DFT results

Q: What does r2SCAN give for a defect pair of a lithium-for-gallium substitution and a magnesium-for-gallium substitution in GaN (charge -1, C1 but nearly Cs symmetry, local vibrational mode: the 4th highest of 5, in a phonon gap) (remark: its lab check passed, but had no case like this; a nearby empty level may soften the modes too much)?
A: The isotope shift of the harmonic wavenumber (⁶Li in place of ⁷Li at the defect's Li) is 10.5 cm-1.

Task: estimate the r2SCAN result for a defect pair of a copper-for-zinc substitution and a silicon-for-zinc substitution in ZnO (charge +2, C1 symmetry, local vibrational mode: the highest of 4, mainly a stretch of O-Si) (remark: its lab check passed, but had no case like this).
Answer: isotope shift of the harmonic wavenumber (³⁰Si in place of ²⁸Si at the defect's Si) -12.5 cm-1 and isotope shift of the harmonic wavenumber (¹⁸O in place of ¹⁶O at an O 1.64 Å from the defect's Si) -24.7 cm-1